Computed values

When VMnB₄ in Pmmm is calculated with MACE-MPA-0 (machine-learned potential), the shear modulus (Hill average) is 196.1 GPa and the Young's modulus (Hill average) is 466.8 GPa.

When ordered PbHf₀.₅Ti₀.₅O₃ in Fm-3m is calculated with DFT-PBE (remark: doubtful), the shear modulus (Hill average) is 28.24 GPa, the Young's modulus (Hill average) is 80.26 GPa, the elastic constant C44 is 8.15 GPa and the Poisson's ratio (Hill average) is 0.421.